DFT results

We ran r2SCAN+rVV10 with HSE06 band edges on a vacancy on the Sc sublattice in orthorhombic InScS3 in Cmc2_1 (remark: further charges may be stable) and found that its emission width at 300 K (electron capture at charge -2) is 0.36 eV.
When Al-site Mg in monoclinic Al2Si2O7 in C2/c is calculated with r2SCAN with HSE06 band edges (remark: further charges may be stable), the emission width at 300 K (electron capture at charge 0) is 0.85 eV.
When a Si-on-Mg antisite defect in magnesium metasilicate ilmenite is calculated with HSE06 (remark: further charges may be stable), the transition level above valence band (+2/0) is 5.46 eV, the transition level below conduction band (+2/0) is 2.68 eV, the transition level above valence band (0/-1) is 7.12 eV, the transition level below conduction band (0/-1) is 1.01 eV, the transition level above valence band (-1/-2) is 7.66 eV and the transition level below conduction band (-1/-2) is 0.48 eV.
When interstitial Ag diffusion in ordered ferroelectric Hf0.5Zr0.5O2 (+2 charge state, unpaired electrons: 1) is calculated with RPA+ on r2SCAN's orbitals (remark: this method missed its lab check), the migration barrier (along [1 0 0]) is 1.63 eV.
We ran DD-RSH-CAM on a Cd interstitial in cadmoselite (cadmium selenide) (remark: further charges may be stable) and found that its transition level above valence band (+2/+1) is 1.83 eV, its transition level below conduction band (+2/+1) is 0.28 eV, its transition level above valence band (+1/0) is 2.10 eV and its transition level below conduction band (+1/0) is 0.00 eV.
We ran r2SCAN with HSE06 band edges on S-site F in monoclinic Ca5SrS6 in C2/m (site 8j at 0.24 0.33 0.75, in the growth that favours it most) and found that its formation energy with Fermi level at valence band top (charge +1) is -2.19 eV, its formation energy with Fermi level at valence band top (charge 0) is 1.19 eV and its formation energy with Fermi level at valence band top (charge -1) is 5.25 eV.
We ran HSE06 on a Ta-on-Zn antisite defect in orthorhombic TaZn2N3 in Cmc2_1 and found that its transition level above valence band (+3/+2) is 2.01 eV, its transition level below conduction band (+3/+2) is 1.48 eV, its transition level above valence band (+2/+1) is 2.03 eV, its transition level below conduction band (+2/+1) is 1.47 eV, its transition level above valence band (+1/0) is 3.11 eV and its transition level below conduction band (+1/0) is 0.39 eV.
We ran r2SCAN on a dilute La solute in L12 FeNi3 in Pm-3m (remark: it replaces Fe; with a chemical potential of -0.51 eV for the replaced atom) and found that its heat of solution from its element is 1.72 eV.
We ran r2SCAN on interstitial Au diffusion in fluorite-type calcium fluoride in Fm-3m (+1 charge state) and found that its migration barrier (in all three dimensions) is 0.91 eV.
We ran r2SCAN with HSE06 band edges on Sb-site Sn in half-Heusler RuTaSb (in the growth that favours it most) and found that its formation energy with Fermi level at valence band top (charge 0) is 0.81 eV and its formation energy with Fermi level at valence band top (charge -1) is 0.82 eV.
When an orthorhombic SnAl2Ba3Si(011) slab in Imm2 (Ba-terminated, with Ba and Si beneath) is calculated with r2SCAN, the work function is 2.4 eV.
When an orthorhombic NiBaGe(100) slab in Pnma (BaGe-terminated, with Ni beneath) is calculated with r2SCAN, the tensile surface stress averaged over directions is 0.0 N/m.
When a hexagonal Sn6Nb6Y(0001) slab in P6/mmm (terminated by half a plane of Sn, with Sn beneath) is calculated with r2SCAN, the tensile surface stress averaged over directions is 2.7 N/m.
We ran r2SCAN on a trigonal Al5Mo(10-10) slab in P321 (Mo3Al17-terminated, with Mo4Al16 beneath) and found that its work function is 4.0 eV.
We ran r2SCAN on an orthorhombic Ca3SiO(121) slab in Imma (terminated by 2 Ca, with Ca beneath) (remark: The ionisation energy lies outside the usual range, so it may be wrong) and found that its outer atoms move out from slab middle (Ca) is -0.31 Å.
We ran r2SCAN on a monoclinic Ag2SrSiSe2S2(10-1) slab in C2 (Se-terminated, with S beneath) and found that its tensile surface stress averaged over directions is 1.1 N/m.
When NaVO2(IO3)2·H2O in P21 is calculated with r2SCAN+rVV10, the exfoliation energy is 54.0 meV/Å², the exfoliation energy is 81 meV/atom and the exfoliation energy without relaxing the layer is 70.2 meV/Å².
We ran r2SCAN on a self-trapped hole in K3Ge(OH)S3·H2O in P-1 and found that its trapping energy is 0.66 eV, its level above valence band is 1.78 eV and its distortion energy is 1.12 eV.
When Ge-site Li in alpha-germanium monosulfide (in the growth that favours it most) is calculated with r2SCAN+rVV10 with HSE06 band edges, the formation energy with Fermi level in mid gap is 0.21 eV.
When the (111) surface of antiperovskite Sr3SnO in Pm-3m (ending in Sr3Sn over O and, on the other side, ending in O over Sr3Sn) is calculated with r2SCAN+rVV10, the mean surface energy is 1.19 J/m² and the mean tensile surface stress averaged over directions is -0.3 N/m.
We ran r2SCAN with HSE06 band edges on Sr-site Eu in rhombohedral STO in R-3c (remark: By its imaginary polar vibration the perfect crystal would distort at 0 K, and these numbers are for the undistorted form) and found that its unpaired electrons (charge +1) is 6 and its unpaired electrons (charge 0) is 7.
When a monoclinic Au2Ni4Si7(001) slab in C2/m (Au-terminated, with Ni beneath) is calculated with r2SCAN, the work function is 5.0 eV.
When O-site F in monoclinic palladium selenite in P2_1/m (site 4f at 0.3 0.54 0.29) is calculated with r2SCAN+rVV10 with HSE06 band edges, the unpaired electrons (charge +1) is 0.00, the unpaired electrons (charge 0) is 1 and the unpaired electrons (charge -1) is 0.00.
We ran r2SCAN on a triclinic zinc pyrovanadate(001) slab in P-1 (O-terminated, with O and Zn beneath, from the bulk band edges) and found that its electron affinity is 5.0 eV.